DFT results

formula	symmetry	case	functional	remark	result
wurtzite CdS	P63mc	interstitial Si, in the growth that favours it most, with chemical potentials relative to the elements of 0 eV for Si	r2SCAN+rVV10 with HSE06 band edges	a lower state may be missing; not checked against measurements	formation energy (charge -1, Fermi level at VBM) 5.71 eV; formation energy (charge -2, Fermi level at VBM) 8.30 eV
stibnite Sb2S3	Pnma	interstitial F, with the pure elements as reservoirs	HSE06	a lower state may be missing; an unsure finite-size correction; the guest may have taken a host atom's site; not checked against measurements	formation energy (charge +5, Fermi level at VBM) -4.66 eV
galena (PbS)	Fm-3m	P on S's site, in the growth that favours it most, with chemical potentials relative to the elements of -0.04 eV for P and -1.31 eV for S	r2SCAN+rVV10 with HSE06 band edges + a hydrogenic model with r2SCAN's band mass	not checked against measurements	formation energy (charge 0, Fermi level at VBM) 0.65 eV
MgZn3Se4	P-43m	interstitial Al, an ordered alloy, in the growth that favours it most, with chemical potentials relative to the elements of -0.07 eV for Al	r2SCAN with HSE06 band edges	a lower state may be missing; the guest may have taken a host atom's site; not checked against measurements	formation energy (charge +1, Fermi level at VBM) 0.88 eV
HfO2	P42/nmc	vanadium (V, which isn't a vacancy) on Hf's site, in the growth that favours it most, with chemical potentials relative to the elements of -3.78 eV for V and -7.12 eV for Hf	r2SCAN with HSE06 band edges	not checked against measurements	formation energy (charge +1, Fermi level at VBM) -2.08 eV; formation energy (charge 0, Fermi level at VBM) 0.78 eV; formation energy (charge -1, Fermi level at VBM) 3.78 eV; formation energy (charge -2, Fermi level at VBM) 8.50 eV; ΔH_f (E_F = E_VBM + E_g/2) 0.60 eV
rhombohedral Bi2Te3	-	tungsten-on-bismuth substitution (WBi), under the most favourable growth conditions for the dopant, Δμ_W = 0 eV and Δμ_Bi = -0.42 eV relative to the elemental phases	r2SCAN+rVV10 with HSE06 band edges	not checked against measurements	formation energy (charge +3, Fermi level at VBM) 1.17 eV; formation energy (charge +2, Fermi level at VBM) 1.27 eV; formation energy (charge +1, Fermi level at VBM) 1.40 eV; formation energy (charge 0, Fermi level at VBM) 1.67 eV; ΔH_f (E_F = E_VBM + E_g/2) 1.67 eV
ordered In0.25Al0.75P	P-43m	chlorine in an interstitial position (Cl(i)), alloy with ordered site occupancies, growth conditions best suited to forming the defect, μ_Cl − μ_Cl(elemental) = -1.88 eV	r2SCAN with HSE06 band edges	a lower state may be missing; not checked against measurements	formation energy (charge +2, Fermi level at VBM) 2.93 eV; formation energy (charge +1, Fermi level at VBM) 2.46 eV; formation energy (charge -1, Fermi level at VBM) 5.27 eV; ΔH_f (E_F = E_VBM + E_g/2) 3.66 eV
zircon-type HfSiO4	-	magnesium-on-silicon substitution (MgSi), under the most favourable growth conditions for the dopant, Δμ_Mg = -5.03 eV and Δμ_Si = -7.1 eV relative to the elemental phases	r2SCAN with HSE06 band edges + a polaron self-interaction correction	not converged with the cell's size; not checked against measurements	formation energy (charge -1, Fermi level at VBM) 6.54 eV